According to PBEsol, AlNbC2 (space group P63mc) (remark: without LO-TO splitting) has a top optical phonon of 781 cm⁻¹.
At the r2SCAN level, AgAu2VO4 (space group C2/c) shows a net moment of 0.00 μB per atom.